formula	space group	case	theory	result
Cd2OS	Pna21, no. 33	temperature: 300	Boltzmann equation in r2SCAN	average lattice thermal conductivity at 300 K (r2SCAN) 3.83 W/(m K); lowest principal lattice thermal conductivity at 300 K from the phonon Boltzmann equation with r2SCAN force constants 3.60 W/(m K); lattice thermal conductivity anisotropy ratio κ_max/κ_min at 300 K (BTE, r2SCAN) 1.19; average relative linewidth ⟨Γ/ω⟩ at 300 K from the r2SCAN phonon Boltzmann equation 1.34 %; fractional contribution of intermode tunnelling to κ_ph at T = 300 K from the phonon Boltzmann equation in r2SCAN 3.33 %
AlVO4	P3121	temperature: 300	Boltzmann equation in r2SCAN	average lattice thermal conductivity at 300 K (r2SCAN) 1.99 W/(m K); lowest principal lattice thermal conductivity at 300 K from the phonon Boltzmann equation with r2SCAN force constants 1.65 W/(m K); lattice thermal conductivity anisotropy ratio κ_max/κ_min at 300 K (BTE, r2SCAN) 1.61; mean fractional phonon linewidth ⟨Γ/ω⟩ at T = 300 K from r²SCAN 5.1 %; fractional contribution of intermode tunnelling to κ_ph at T = 300 K from the phonon Boltzmann equation in r2SCAN 34.16 %